Q: What does an optimally tuned hybrid (PBE-based, with a spin-orbit correction) give for α-bismuth tetratitanate?
A: The theoretical Eg^dir − Eg (optimally tuned hybrid) is 0.32 eV.

Task: estimate the r²SCAN result for the Ti4NbN4(001) surface in I4/m, tetragonal.
Answer: E_ads(H) from r2SCAN -0.56 eV, adsorption energy of OH calculated with the r²SCAN functional -1.451 eV and atomic hydrogen adsorption energy minus OH adsorption energy from the r²SCAN meta-GGA 0.89 eV

Task: estimate the r²SCAN+U result for Ca2VO4 in P21/c (remark: the magnetic order is undecided).
Answer: largest local moment 0.69 μB, net magnetization 0.13 T and min(E_non-FM) − EFM 0.0 meV per magnetic atom

Q: What does r²SCAN give for a neutral missing oxygen atom in MgRu2O6 in P4_2/mnm, tetragonal (O-rich)?
A: The formation enthalpy is 2.96 eV.

Q: What does r²SCAN give for YBiO4 in P2/c?
A: The volumetric mass density is 7.62 g/cc, the energy relative to competing phases is -8 meV atom⁻¹ and the cohesive energy of the solid is 5.17 eV/atom.

Q: What does r²SCANh give for HgZn15Al16O16N16 in Cm, monoclinic?
A: The formation energy per atom is -1.68 eV/atom.

Q: What does r²SCAN give for Cu2CdSnTeSe3 in Cm, monoclinic?
A: The volumetric mass density is 5.80 g/cc, the energy relative to competing phases is 20 meV atom⁻¹ and the cohesive energy of the solid is 3.14 eV/atom.

Task: estimate the r²SCAN result for NaPrO2 in I4_1/amd, tetragonal.
Answer: volumetric mass density 5.13 g/cc and energy relative to competing phases -89 meV atom⁻¹

Q: What does r²SCAN give for Mn8FeNi9Al18 in C2/m?
A: The shear modulus is 78 GPa and the Young's modulus is 192 GPa.

Task: estimate the r²SCAN result for Ni12CuGe3 in P4/mmm, tetragonal.
Answer: volumetric mass density 9.33 g/cc, energy relative to competing phases 27 meV atom⁻¹, cohesive energy of the solid 4.62 eV/atom and electronic density of states at the Fermi level N(EF) 0.77 per eV per atom

Q: What does r²SCAN+rVV10 give for Li3Ag3Sn in R3m, rhombohedral?
A: The volumetric mass density is 6.63 g/cc, the energy relative to competing phases is 67 meV atom⁻¹, the cohesive energy of the solid is 2.74 eV/atom and the electronic density of states at the Fermi level N(EF) is 0.27 per eV per atom.

Q: What does DD-r²SCANH with spin-orbit coupling give for RbCu2TaTe4 in Ama2, orthorhombic?
A: The Eg^dir − Eg (DD-r2SCANH) is 0.07 eV.

Task: estimate the r²SCAN result for a neutral Zn vacancy in Y2PdZn in Amm2.
Answer: vacancy-induced change in total magnetic moment 0.00 μB

Q: What does r²SCAN give for CrFe4 in Fmmm, orthorhombic?
A: The formation energy per atom is 0.10 eV/atom.

Task: estimate the r²SCAN result for the (110) surface of Cd2BeO3 in Cmc21.
Answer: surface energy 1.00 J/m^2

Q: What does r²SCAN give for ZrMoN2 in R-3m, rhombohedral?
A: The V/N is 11.0 A^3/atom.